Calculated properties

Formula  Space group  System  Method  Remark  Result
TaC (tantalum monocarbide)  #225  one Br atom captured by the C monovacancy  r²SCAN+rVV10 on rescaled r²SCAN geometries  not checked against measurements; the small cell strains the interstitial, raising its energy  common logarithm of the vacancy content per matrix atom that puts half of the Br in Br–vacancy complexes at 100 °C -76.1; common logarithm of the vacancy content per matrix atom that puts half of the Br in Br–vacancy complexes at 400 °C -41.9; common logarithm of the vacancy content per matrix atom that puts half of the Br in Br–vacancy complexes at 800 °C -26.0
substitutional Se on the site of a threefold N with three Ga neighbours, near an interface of Si3N4 on polar GaN  -  1.1 Å into the GaN from its (000-1) nitrogen-face interface with Si3N4 (interface 2)  HSE06 hybrid DFT  one site in one model  total spin moment in charge state 0 0.00 μB; length of the shortest bond formed by the Se atom, with Ga, charge state 0 2.351 angstrom; atomic charge of Se in the intrinsic atomic orbital basis, charge state 0 -0.09 e
TiSi2  Cmcm  Ca migration by the vacancy mechanism, on Si's site, paired with a vacancy of Si, axes a < c < b, rich limits set by the pure elements or spontaneous vacancies, ignoring other compounds  optB86b-vdW on r²SCAN geometries  the same calculation in r2SCAN missed its lab check; diffusion in real samples may be far faster  Q with thermal equilibrium vacancies (Ti-rich limit) 0.37 eV; Q with thermal equilibrium vacancies (Si-rich limit) 1.22 eV
MgO  Fm-3m  B on Mg's site next to F on O's site, charge -1, spin 1/2, about Cs symmetry  PBEsol on HSE06 geometries  -  summed spin population Σρ(B) 0.60 electrons; summed spin population Σρ(F) 0.02 electrons; summed spin population Σρ(Mg) 0.14 electrons; summed spin population Σρ(O) 0.25 electrons
InGaZnO4 in the amorphous state  -  one Ne atom, static geometry at the minimum-energy site of one simulation cell, centre 2.15 Å from the closest atom of the guest-free glass, closest contact Ne···O = 2.40 Å  r²SCAN+rVV10  a learned potential made the glass  highest harmonic frequency of the guest (host atoms fixed) 300 1/cm; harmonic wavenumber ν̃ of the 2nd highest guest mode in a rigid glass matrix 200 1/cm; 3rd highest harmonic frequency from the guest-only partial Hessian 90 1/cm
amorphous gallium zinc oxide with an atomic Ga:Zn ratio of 2:1  -  Ga atom (with a share of the trapped electrons; neighbours O at 1.87, 1.90 and 1.91 Å; nearest metal Ga at 2.41 Å; 2.29 Å from the defect) at interstitial H (charge -1; as a hydroxyl; nearest metals Ga at 2.3 Å, Zn at 2.5 Å, Ga at 2.7 Å, Zn at 2.8 Å and Ga at 2.9 Å)  r²SCAN ΔSCF  not checked against measurements; a learned potential made the glass; metals trap two of the electrons; without the cell's charged background, about 0.2 eV higher per unit of positive charge  Ga 2p core-level binding energy shift relative to the Ga average in the defect-free film -0.64 eV
the reaction Ir(MeCp)(cod)* → Ir(cyclo[CCH2CH2CHCHCH2CH2CH])(MeCp)* + H* on Ir(211) precovered with 7.7 O per nm²  -  1.82 nm² cell, cod: 1,5-cyclooctadiene  harmonic transition-state theory on rev-vdW-DF2  this method missed its lab check on clean surfaces' barriers; may be too fast, as any rise to the separated fragments isn't counted  common logarithm of the reaction probability per surface collision from the gas phase at 300 °C, layer blocking not included -5.0
reaction NiCp2(g) + SiH3CH3(g) → NiSi(s) + 5/3 CpH(g) + 2/3 CH2CHCCH(g) + 5/3 H2(g)  -  -  rev-vdW-DF2  this method missed its lab check, putting depositions too far uphill  reaction energy without zero-point or thermal corrections 0.23 eV; free energy of reaction, ΔGr, at 200 °C and a partial pressure of 1 bar for each gas -1.18 eV; free energy of reaction, ΔGr, at 300 °C and a partial pressure of 1 bar for each gas -1.44 eV; free energy of reaction, ΔGr, at 400 °C and a partial pressure of 1 bar for each gas -1.70 eV
PdSi (palladium monosilicide)  #62  freestanding 1.84-nm-thick (001)-oriented thin film, 24 atomic layers, Si termination top and bottom, bulk-truncated d12(Si–Pd) = 0.73 Å  RPBE on rescaled r²SCAN geometries  not checked against measurements  E − E_bulk per atom at 0 K 0.136 eV atom⁻¹; effective surface energy γ_eff at 0 K (excess energy per nominal area) 1.33 J m-2
SiO2 on 4H-SiC(0001) and (000-1)  -  C atom (bonded to 1 H at 1.10 Å and 3 Si at 1.86 to 1.87 Å; bonded to the added H; 1.0 Å into the 4H-SiC from the interface at the Si face (0001) of 4H-SiC) at a Si vacancy with added 3 H (charge 0; spin moment 1 μB; 3.1 Å into the 4H-SiC from the interface at the Si face (0001) of 4H-SiC) in a stack  HSE06 ΔSCF  atoms' shifts narrowly missed their lab check; one small model of the interface; the mean of any spin-split line  C 1s BE shift vs. the same atom without the defect 0.12 eV
SiH2I2 adsorbed on GaN(0001) with OH on 3/4 of the top Ga atoms and H2O on the remaining 1/4  -  coverage 0.95 per nm², reacted: split into SiOH3I (with OH from the surface, unbound) and I (on Ga), 1 I-Si bond opened  RPBE-D3//r²SCAN+rVV10  not checked against measurements; the slab has an unscreened polarization field; the surface is metastable, as it has a lower form; other products may be lower  adsorption energy with surface reaction, referenced to the gas-phase molecule (exothermic negative) -1.45 eV
gas-phase reaction MoO2(OH)Cl + H2O → MoO2(OH)2 + HCl  -  -  transition-state theory with Eckart tunneling on ωB97M-V//ωB97X-D3(BJ)  this method missed its lab check on rates  log10 of the per-collision reaction probability at 100 °C in the high-pressure limit -10.8; log10 of the per-collision reaction probability at 200 °C in the high-pressure limit -9.5; log10 of the per-collision reaction probability at 300 °C in the high-pressure limit -8.6; log10 of the per-collision reaction probability at 400 °C in the high-pressure limit -8.0
gaseous IrCp(vtms)(CO)  -  name: carbonyl(cyclopentadienyl)(vinyltrimethylsilane)iridium  binary-encounter-Bethe (BEB) theory on G0W0 levels//ωB97X-D3(BJ)  not checked against measurements  σ_ion (total, electron impact, 8 eV) 0.111 Å²; σ_ion (total, electron impact, 10 eV) 1.22 Å²; σ_ion (total, electron impact, 12 eV) 3.41 Å²; σ_ion (total, electron impact, 15 eV) 7.83 Å²; σ_ion (total, electron impact, 20 eV) 16.9 Å²; σ_ion (total, electron impact, 30 eV) 29.7 Å²
tetragonal germanium oxide  -  Ga_Ge–Ga_Ge center, ground-state structure at each charge state q  HSEsol  the supercell may bias an open shell's anisotropy; not checked against measurements  lowest eigenvalue of the elastic dipole tensor in charge state 0 (positive for lattice expansion) 2.2 eV; median of the three elastic dipole tensor eigenvalues for the defect with charge 0 (positive when the crystal tends to expand) 14.9 eV; largest principal value of the elastic dipole tensor in charge state 0 (positive for lattice expansion) 19.3 eV
surface-hydroxylated m-ZrO2(-111) (4.5 OH_br/nm²)  -  Pt atom (bonded to 8 C) of intact adsorbed Pt(MeCp)Me3, at a coverage of 0.75/nm²  r²SCAN ΔSCF on r²SCAN+rVV10 geometries  its lab check passed, but had no case like this; its calibration, in a metal, may not carry over; less sure for a transition metal in a compound  Pt 4f7/2 binding energy (referenced to the vacuum level of the adsorbate-free surface, calibrated to one measured line) 78.37 eV
bilayer of HfSSe (S-Hf-Se from the bottom) in AbC AbC stacking  -  stacking sequence read from the bottom up, capital letters denote anions  rev-vdW-DF2 with spin-orbit coupling  not checked against measurements  valence band maximum at the Γ point with respect to the top-surface vacuum level -5.743 eV; VBM weight on layer 1 from the bottom 49 %; VBM weight on layer 2 from the bottom 51 %; CBM energy at the M point referenced to the top-surface vacuum level -5.247 eV; fraction of the CBM state localized on layer 1 from the bottom 42 %; fraction of the CBM state localized on layer 2 from the bottom 58 %
the reaction Rh(CH2CHCHCH2)(Cp)* + O* → Rh(CH2CHCHCH)(Cp)* + OH* on Rh(111) precovered with 10.2 O per nm²  -  1.57 nm² cell  optB88-vdW//rev-vdW-DF2  the same calculation in rev-vdW-DF2 missed its lab check on clean surfaces' barriers; only an estimate, as no saddle converged; the clean surface's cell may differ in width; it binds differently on the clean surface  transition-state energy relative to that on the clean surface, both referenced to the gas phase 1.99 eV
perovskite modification of GdScO3  -  (110) film, -2% biaxial epitaxial strain, Pnma, apc ≤ bpc  GGA-PBEsol  not checked against measurements  unit-cell edge length a 3.963 angstrom; lattice constant b 3.963 angstrom; c 3.860 angstrom; Vf.u. 60.56 Å³; average cation–anion–cation bond angle between linked octahedra 141.0 deg; maximum angular distortion of the unit cell from 90° 2.9 deg
near-interface oxygen interstitial in Al2O3/4H-SiC(0001)  -  0.4 Å into the amorphous Al2O3 from interface 2, the C face, (000-1), of 4H-SiC against Al2O3, bonded to 3 Si at charge +2, bonded to 2 Al + 1 C at charge -2  r2SCAN meta-GGA  one site in one model; a metastable level in HSE06; includes a wider rearrangement of the stack; the defect moves or rebonds away from this site; its depth differs with its charge; the same calculation in HSE06 missed its lab check  thermodynamic transition level ε(+2/+1) relative to the 4H-SiC valence band maximum 1.60 eV; thermodynamic transition level ε(+1/0) relative to the 4H-SiC valence band maximum 1.02 eV
Ge(111), with one H on each top Ge atom  -  ordered monolayer of the alkene C6H12 (Ge-H* + R-CH=CH2 → Ge-CH2CH2R*, R = butyl), 4.81 molecules per nm², 2 per cell  BEEF-vdW on rev-vdW-DF2 geometries  this kind of calculation missed its lab check; such changes were mostly too negative  work function shift ΔΦ on coating (vacuum-level step, excluding band bending) -0.88 eV
bare diamond(100) with symmetric dimers (2×1)  -  etch step CF4(g) → CF3 (on 1 C) + F (on 1 C) (CF4 breaking its C-F bond), in-plane cell area of 1.01 nm²  r²SCAN+rVV10  r2SCAN+rVV10's magnetism here may be an artefact; charges from the smooth valence density  Bader charge on the reacting F in the TS -0.53 e
Ni2Si (dinickel silicide)  #62  tantalum diffusion via vacancies, substitutional on the Ni site, paired with a Ni vacancy, b < a < c setting, chemical potentials limited by the elemental phases or spontaneous vacancy formation, competing compounds neglected  PBEsol on r²SCAN geometries  the same calculation in r2SCAN missed its lab check; diffusion in real samples may be far faster  Q with thermal equilibrium vacancies (Ni-rich limit) 2.73 eV; Q with thermal equilibrium vacancies (Si-rich limit) 1.79 eV
alpha-aluminium oxide  #167  Ga_Al–Cu_i center, charge +3, spin 1, about C1 symmetry, nucleus: Al with 6 O at 1.80 to 1.99 Å and 1 Cu at 2.28 Å, 2.28 Å from the atom with the most spin  r²SCAN on HSE06 geometries  -  ²⁷Al CQ -0.80 MHz; atomic spin population (Voronoi partitioning) -0.005 electrons
isolated ZnO(0001) slab of 7 cation planes built from the P6_3mc wurtzite phase  -  2×2 lateral cell, 2 adsorbed OH⁻ on the positive polar face and 2 H⁺ on the negative one, 1 Ca on Zn sites per 36 Å² in the first cation layer of the negative face  PBEsol on r²SCAN+rVV10 geometries  the same calculation in r2SCAN+rVV10 missed its lab check  Ca segregation energy relative to the film center, negative when favorable -0.146 eV per Ca